Computed values

Task: estimate the HSE06 + SOC result for holes in MgSb2Te4 [R-3m].
Answer: maximum PF/τ at 300 K with a Seebeck coefficient of at least 100 μV/K in magnitude 2.7 ×10¹⁰ W/(m K² s)